Calculated properties

optB88-vdW//rev-vdW-DF2 run on reaction WCl5(g) + 5/2 CH3CH2OH(g) → W(s) + 5/2 CH3CHO(g) + 5 HCl(g) (remark: this method missed its lab check, putting depositions too far uphill) finished: reaction energy (electronic) = 3.17 eV, Gibbs reaction energy at 200 °C, all gases at 1 bar each = -0.10 eV, Gibbs reaction energy at 300 °C, all gases at 1 bar each = -0.65 eV, Gibbs reaction energy at 400 °C, all gases at 1 bar each = -1.20 eV
rev-vdW-DF2 run on net deposition reaction of TiSi2(s) from Ti(N(CH3)2)4(g) and 6 SiH2I2(g), releasing 4 SiHI3(g), 4 CH3NCH2(g) and 6 H2(g) (remark: this method missed its lab check, putting depositions too far uphill) finished: reaction energy (electronic) = 4.49 eV, Gibbs reaction energy at 200 °C, all gases at 1 bar each = -0.37 eV, Gibbs reaction energy at 300 °C, all gases at 1 bar each = -1.21 eV, Gibbs reaction energy at 400 °C, all gases at 1 bar each = -2.07 eV
optB88-vdW//rev-vdW-DF2 run on the reaction Co(iPr-dad)2(g) + 8 SiH2I2(g) → CoSi2(s) + 2 CH3CCH(g) + 3 C2H4(g) + 6 SiI2(g) + 4 HCN(g) + 10 H2(g) + 4 HI(g), iPr-dad: 1,4-diisopropyl-1,4-diazabutadiene (remark: this method missed its lab check, putting depositions too far uphill) finished: reaction energy (electronic) = 21.96 eV, Gibbs reaction energy at 200 °C, all gases at 1 bar each = 5.87 eV, Gibbs reaction energy at 300 °C, all gases at 1 bar each = 2.99 eV, Gibbs reaction energy at 400 °C, all gases at 1 bar each = 0.09 eV
r2SCAN+rVV10//rev-vdW-DF2 run on reaction 3 Hf(N(CH3)2)4(g) + 4 NH3(g) → Hf3N4(s) + 12 CH3NCH2(g) + 12 H2(g) (remark: this method missed its lab check, putting depositions too far uphill) finished: reaction energy (electronic) = 12.87 eV, Gibbs reaction energy at 200 °C, all gases at 1 bar each = -0.83 eV, Gibbs reaction energy at 300 °C, all gases at 1 bar each = -3.01 eV, Gibbs reaction energy at 400 °C, all gases at 1 bar each = -5.23 eV
RPBE//rev-vdW-DF2 run on reaction Ru(chd)(CO)3(g) + 2 O2(g) → Ru(s) + C6H6(g) + 3 CO2(g) + H2O(g), chd: 1,3-cyclohexadiene (remark: this method missed its lab check, putting depositions too far uphill) finished: reaction energy (electronic) = -9.38 eV, Gibbs reaction energy at 200 °C, all gases at 1 bar each = -10.44 eV, Gibbs reaction energy at 300 °C, all gases at 1 bar each = -10.67 eV, Gibbs reaction energy at 400 °C, all gases at 1 bar each = -10.89 eV
RPBE//rev-vdW-DF2 run on reaction HfF4(g) + 3/2 (CH3)3CNH2(g) → HfN(s) + CH3C(CH2)CH3(g) + 1/2 CH3C(CH3)NH(g) + 1/4 C2H4(g) + 4 HF(g) (remark: this method missed its lab check, putting depositions too far uphill) finished: reaction energy (electronic) = 5.37 eV, Gibbs reaction energy at 200 °C, all gases at 1 bar each = 2.97 eV, Gibbs reaction energy at 300 °C, all gases at 1 bar each = 2.52 eV, Gibbs reaction energy at 400 °C, all gases at 1 bar each = 2.08 eV
RPBE//rev-vdW-DF2 run on reaction 1/3 AlH3(N(CH3)3)(g) + 1/4 [CuCl]4(g) → Cu(s) + 1/3 AlCl3(g) + 1/3 N(CH3)3(g) + 1/2 H2(g) (remark: this method missed its lab check, putting depositions too far uphill) finished: reaction energy (electronic) = -0.96 eV, Gibbs reaction energy at 200 °C, all gases at 1 bar each = -1.26 eV, Gibbs reaction energy at 300 °C, all gases at 1 bar each = -1.32 eV, Gibbs reaction energy at 400 °C, all gases at 1 bar each = -1.38 eV
rev-vdW-DF2 run on reaction Ni(dmap)2(g) + 2 Al(CH3)3(g) + H2(g) → Ni(s) + 2 Al(dmap)(CH3)2(g) + 2 CH4(g), dmap: 1-dimethylamino-2-propoxide (remark: this method missed its lab check, putting depositions too far uphill) finished: reaction energy (electronic) = -5.41 eV, Gibbs reaction energy at 200 °C, all gases at 1 bar each = -4.93 eV, Gibbs reaction energy at 300 °C, all gases at 1 bar each = -4.87 eV, Gibbs reaction energy at 400 °C, all gases at 1 bar each = -4.81 eV